Computed values

[r²SCAN] ZrCr2 (space group I4_1/amd): Cr–Cr nearest-neighbor distance = 2.57 angstrom, minimum zirconium–chromium bond distance d_min = 2.93 angstrom
[r²SCAN] TlHgZrF7 (space group Cmcm): average Bader volume of Tl = 31.9 Å^3, average Bader volume of Hg = 17.4 Å^3, average Bader volume of Zr = 9.5 Å^3, average Bader volume of F = 15.2 Å^3
[r²SCAN] Mn2FeGa3 (space group Cmce): B0 = 113 GPa
[r²SCAN] ZrNb3C4 (space group Cmmm): Drude plasma energy ħΩ_p = 5.84 eV, root mean square (RMS) electron velocity on the Fermi surface = 6.76 ×10⁵ m/s, electrical resistivity times electron MFP = 10.2 ×10⁻¹⁶ Ω m², lowest free-carrier plasma energy = 5.77 eV, Drude plasma energy (maximum over directions) = 5.89 eV, resistivity scaling figure of merit ρλ for the best axis = 9.83 ×10⁻¹⁶ Ω m²
[r²SCAN] La3Ga4Al4 (space group Immm): unscreened Drude plasma energy = 2.90 eV, lowest of the three principal unscreened plasma energies = 2.58 eV, lowest volume plasmon energy Ep = 13.28 eV, solar absorptance of an opaque sample = 43 %, light transmittance τv of a 10 nm layer = 19 %, spectral extent of optical hyperbolicity = 0.00 eV
[r²SCAN+U] CeZr2F11 (space group Ibam): depth of the other spin channel's band edge below the valence band maximum = 4.18 eV, opposite-spin conduction band edge above the CBM = 0.50 eV
[r²SCAN+rVV10] C4H8CuN2O4 (space group P2_1/c): me* (DOS) = 9.0 m_0, effective density of states for electrons at T = 300 K = 6.8e+20 cm⁻³, energy separation to the next conduction band of the same spin = 0.00 eV, ΔE from CBM to opposite-spin CBM = 0.04 eV, mh = 13 m_0, hole density-of-states effective mass = 5.3 m_0
[r²SCAN+rVV10] Tl3Pu2HfSe6 (space group C2/m): orbital-resolved DOS at EF for Tl 6s (eV⁻¹ per Tl atom) = 0.002, orbital-resolved DOS at EF for Tl 6p (eV⁻¹ per Tl atom) = 0.056, orbital-resolved DOS at EF for Pu 6d (eV⁻¹ per Pu atom) = 0.20, orbital-resolved DOS at EF for Pu 5f (eV⁻¹ per Pu atom) = 2.77, orbital-resolved DOS at EF for Hf 5d (eV⁻¹ per Hf atom) = 0.58, orbital-resolved DOS at EF for Se 4p (eV⁻¹ per Se atom) = 0.035